{"formula": "monoclinic Sr5As2P6", "sg": "No. 12", "case": "temperature: 600, bands: hse06, carriers: holes, doping: 19", "xc": "AMSET without the carriers' screening of phonons (r2SCAN's bands fitted to HSE06's, with spin-orbit coupling)", "p-type Seebeck coefficient S (10¹⁹ cm⁻³, 600 K, AMSET) [μV K⁻¹]": 452, "(S²σ)_max for hole doping (AMSET, T = 600 K) [μW/(cm K²)]": 5.9, "AMSET best-axis power factor S²σ at optimal hole doping at 600 K [μW/(cm K²)]": 7.8, "best-to-worst-axis S²σ ratio at 600 K from AMSET, at the hole concentration that maximises the best-axis S²σ": 1.5, "peak p-type ZT at 600 K with an assumed lattice thermal conductivity": 0.29}
{"formula": "tetragonal Ag2ZnSiTe4", "sg": "No. 82", "case": "temperature: 600, bands: hse06, carriers: holes, doping: 19", "xc": "AMSET without the carriers' screening of phonons (r2SCAN's bands fitted to HSE06's, with spin-orbit coupling)", "p-type Seebeck coefficient S (10¹⁹ cm⁻³, 600 K, AMSET) [μV K⁻¹]": 346, "(S²σ)_max for hole doping (AMSET, T = 600 K) [μW/(cm K²)]": 18.4, "AMSET best-axis power factor S²σ at optimal hole doping at 600 K [μW/(cm K²)]": 19.3, "best-to-worst-axis S²σ ratio at 600 K from AMSET, at the hole concentration that maximises the best-axis S²σ": 1.2, "peak p-type ZT at 600 K with an assumed lattice thermal conductivity": 0.62}
{"formula": "tetragonal Zn2TeS", "sg": "No. 122", "case": "temperature: 600, bands: hse06, carriers: holes, doping: 19", "xc": "AMSET without the carriers' screening of phonons (r2SCAN's bands fitted to HSE06's, with spin-orbit coupling)", "p-type Seebeck coefficient S (10¹⁹ cm⁻³, 600 K, AMSET) [μV K⁻¹]": 381, "(S²σ)_max for hole doping (AMSET, T = 600 K) [μW/(cm K²)]": 9.2, "AMSET best-axis power factor S²σ at optimal hole doping at 600 K [μW/(cm K²)]": 11.4, "best-to-worst-axis S²σ ratio at 600 K from AMSET, at the hole concentration that maximises the best-axis S²σ": 1.5, "peak p-type ZT at 600 K with an assumed lattice thermal conductivity": 0.36}
{"formula": "tetragonal MgZnSi2As4", "sg": "No. 82", "case": "temperature: 600, bands: hse06, carriers: holes, doping: 19", "xc": "AMSET without the carriers' screening of phonons (r2SCAN's bands fitted to HSE06's, without spin-orbit coupling)", "p-type Seebeck coefficient S (10¹⁹ cm⁻³, 600 K, AMSET) [μV K⁻¹]": 386, "(S²σ)_max for hole doping (AMSET, T = 600 K) [μW/(cm K²)]": 31.8, "AMSET best-axis power factor S²σ at optimal hole doping at 600 K [μW/(cm K²)]": 33.0, "best-to-worst-axis S²σ ratio at 600 K from AMSET, at the hole concentration that maximises the best-axis S²σ": 1.1, "peak p-type ZT at 600 K with an assumed lattice thermal conductivity": 0.90}
{"formula": "orthorhombic BiInS3", "sg": "No. 62", "case": "temperature: 600, bands: hse06, carriers: holes, doping: 19", "xc": "AMSET without the carriers' screening of phonons (r2SCAN's bands fitted to HSE06's, with spin-orbit coupling)", "p-type Seebeck coefficient S (10¹⁹ cm⁻³, 600 K, AMSET) [μV K⁻¹]": 530, "(S²σ)_max for hole doping (AMSET, T = 600 K) [μW/(cm K²)]": 5.7, "AMSET best-axis power factor S²σ at optimal hole doping at 600 K [μW/(cm K²)]": 8.0, "best-to-worst-axis S²σ ratio at 600 K from AMSET, at the hole concentration that maximises the best-axis S²σ": 1.7, "peak p-type ZT at 600 K with an assumed lattice thermal conductivity": 0.29}
{"formula": "CoPSe", "sg": "Pbca", "xc": "AMSET without the carriers' screening of phonons (r2SCAN's bands fitted to HSE06's, with spin-orbit coupling)", "p-type Seebeck coefficient S (10¹⁹ cm⁻³, 600 K, AMSET) [μV K⁻¹]": 394, "intrinsic hole–polar-phonon scattering rate at 600 K [per ps]": 21.4, "fraction of hole scattering due to polar phonons in the pure crystal at 600 K [%]": 73, "electrical conductivity σ computed with AMSET for 10¹⁹ cm⁻³ hole doping at 600 K [S/cm]": 127}
{"formula": "zinc-blende BePo", "sg": "F-43m", "case": "temperature: 600, bands: hse06, carriers: holes, doping: 19", "xc": "AMSET without the carriers' screening of phonons (r2SCAN's bands fitted to HSE06's, without spin-orbit coupling)", "p-type Seebeck coefficient S (10¹⁹ cm⁻³, 600 K, AMSET) [μV K⁻¹]": 421, "(S²σ)_max for hole doping (AMSET, T = 600 K) [μW/(cm K²)]": 49.8, "AMSET best-axis power factor S²σ at optimal hole doping at 600 K [μW/(cm K²)]": 49.8, "best-to-worst-axis S²σ ratio at 600 K from AMSET, at the hole concentration that maximises the best-axis S²σ": 1.0, "peak p-type ZT at 600 K with an assumed lattice thermal conductivity": 1.39}
{"formula": "tetragonal Ag2InGaTe4", "sg": "No. 82", "xc": "AMSET without the carriers' screening of phonons (r2SCAN's bands fitted to HSE06's, with spin-orbit coupling)", "p-type Seebeck coefficient S (10¹⁹ cm⁻³, 600 K, AMSET) [μV K⁻¹]": 347, "intrinsic hole–polar-phonon scattering rate at 600 K [per ps]": 58.7}
{"formula": "orthorhombic AgCd2InS4", "sg": "No. 31", "case": "temperature: 600, bands: hse06, carriers: holes, doping: 19", "xc": "AMSET without the carriers' screening of phonons (r2SCAN's bands fitted to HSE06's, with spin-orbit coupling)", "p-type Seebeck coefficient S (10¹⁹ cm⁻³, 600 K, AMSET) [μV K⁻¹]": 480, "(S²σ)_max for hole doping (AMSET, T = 600 K) [μW/(cm K²)]": 7.9, "AMSET best-axis power factor S²σ at optimal hole doping at 600 K [μW/(cm K²)]": 9.2, "best-to-worst-axis S²σ ratio at 600 K from AMSET, at the hole concentration that maximises the best-axis S²σ": 1.3, "peak p-type ZT at 600 K with an assumed lattice thermal conductivity": 0.38}
{"formula": "monoclinic Tl2HfTe3", "sg": "No. 11", "case": "temperature: 600, bands: hse06, carriers: holes, doping: 19", "xc": "AMSET without the carriers' screening of phonons (r2SCAN's bands fitted to HSE06's, with spin-orbit coupling)", "p-type Seebeck coefficient S (10¹⁹ cm⁻³, 600 K, AMSET) [μV K⁻¹]": 234, "(S²σ)_max for hole doping (AMSET, T = 600 K) [μW/(cm K²)]": 5.8, "AMSET best-axis power factor S²σ at optimal hole doping at 600 K [μW/(cm K²)]": 10.1, "best-to-worst-axis S²σ ratio at 600 K from AMSET, at the hole concentration that maximises the best-axis S²σ": 4.7, "peak p-type ZT at 600 K with an assumed lattice thermal conductivity": 0.28}
{"formula": "orthorhombic AlSiCN", "sg": "No. 31", "case": "temperature: 600, bands: hse06, carriers: holes, doping: 19", "xc": "AMSET without the carriers' screening of phonons (r2SCAN's bands fitted to HSE06's, with spin-orbit coupling)", "p-type Seebeck coefficient S (10¹⁹ cm⁻³, 600 K, AMSET) [μV K⁻¹]": 354, "(S²σ)_max for hole doping (AMSET, T = 600 K) [μW/(cm K²)]": 7.0, "AMSET best-axis power factor S²σ at optimal hole doping at 600 K [μW/(cm K²)]": 14.6, "best-to-worst-axis S²σ ratio at 600 K from AMSET, at the hole concentration that maximises the best-axis S²σ": 47.9, "peak p-type ZT at 600 K with an assumed lattice thermal conductivity": 0.36}
{"formula": "LiGe3SbTe5", "sg": "R3m", "xc": "AMSET without the carriers' screening of phonons (r2SCAN's bands fitted to HSE06's, with spin-orbit coupling)", "p-type Seebeck coefficient S (10¹⁹ cm⁻³, 600 K, AMSET) [μV K⁻¹]": 323, "intrinsic hole–polar-phonon scattering rate at 600 K [per ps]": 84.6, "fraction of hole scattering due to polar phonons in the pure crystal at 600 K [%]": 82, "electrical conductivity σ computed with AMSET for 10¹⁹ cm⁻³ hole doping at 600 K [S/cm]": 66}
{"formula": "tetradymite Bi2Te2S", "xc": "AMSET without the carriers' screening of phonons (r2SCAN's bands fitted to HSE06's, with spin-orbit coupling)", "p-type Seebeck coefficient S (10¹⁹ cm⁻³, 600 K, AMSET) [μV K⁻¹]": 170, "intrinsic hole–polar-phonon scattering rate at 600 K [per ps]": 133.4, "electrical conductivity σ computed with AMSET for 10¹⁹ cm⁻³ hole doping at 600 K [S/cm]": 58}
{"formula": "CuAlTe2", "sg": "I-42d", "case": "temperature: 600, bands: hse06, carriers: holes, doping: 19", "xc": "AMSET without the carriers' screening of phonons (r2SCAN's bands fitted to HSE06's, with spin-orbit coupling)", "p-type Seebeck coefficient S (10¹⁹ cm⁻³, 600 K, AMSET) [μV K⁻¹]": 372, "(S²σ)_max for hole doping (AMSET, T = 600 K) [μW/(cm K²)]": 24.6, "AMSET best-axis power factor S²σ at optimal hole doping at 600 K [μW/(cm K²)]": 25.0, "best-to-worst-axis S²σ ratio at 600 K from AMSET, at the hole concentration that maximises the best-axis S²σ": 1.1, "peak p-type ZT at 600 K with an assumed lattice thermal conductivity": 0.84}
{"formula": "orthorhombic Ca3SnF2", "sg": "No. 62", "case": "temperature: 600, bands: hse06, carriers: holes, doping: 19", "xc": "AMSET without the carriers' screening of phonons (r2SCAN's bands fitted to HSE06's, with spin-orbit coupling)", "p-type Seebeck coefficient S (10¹⁹ cm⁻³, 600 K, AMSET) [μV K⁻¹]": 479, "(S²σ)_max for hole doping (AMSET, T = 600 K) [μW/(cm K²)]": 2.9, "AMSET best-axis power factor S²σ at optimal hole doping at 600 K [μW/(cm K²)]": 6.4, "best-to-worst-axis S²σ ratio at 600 K from AMSET, at the hole concentration that maximises the best-axis S²σ": 13.7, "peak p-type ZT at 600 K with an assumed lattice thermal conductivity": 0.16}
{"formula": "trigonal Mg3SeS2", "sg": "No. 164", "case": "temperature: 600, bands: hse06, carriers: holes, doping: 19", "xc": "AMSET without the carriers' screening of phonons (r2SCAN's bands fitted to HSE06's, with spin-orbit coupling)", "p-type Seebeck coefficient S (10¹⁹ cm⁻³, 600 K, AMSET) [μV K⁻¹]": 354, "(S²σ)_max for hole doping (AMSET, T = 600 K) [μW/(cm K²)]": 2.1, "AMSET best-axis power factor S²σ at optimal hole doping at 600 K [μW/(cm K²)]": 3.1, "best-to-worst-axis S²σ ratio at 600 K from AMSET, at the hole concentration that maximises the best-axis S²σ": 28.6, "peak p-type ZT at 600 K with an assumed lattice thermal conductivity": 0.10}